Calculated properties

formula & symmetry & theory & volume [Å³ per atom] \\
\hline
Mg$_{15}$ZnS$_{16}$ & Im$\bar{3}$m & r²SCAN & 17.5 \\